DFT results

In₂Ge in C2/m; HSEsol; wavenumber of the lowest-lying optical phonon at the Brillouin zone centre (negative if imaginary): 26.65 cm-1
CuAlF₄ in I4̄; HSE06 (remark: doubtful: it relaxed to a cell whose proportions differ from the given one's by over 8%); wavenumber of the lowest-lying optical phonon at the Brillouin zone centre (negative if imaginary): 15.58 cm-1